Calculated properties

hexagonal CaNi2Ge (P6_3/mmc, No. 194) was studied in DFT-r2SCAN, where its imaginary part of the dielectric constant due to interband transitions at 3 eV equals 6.2 and its imaginary part of the dielectric constant due to interband transitions at 5 eV equals 5.0.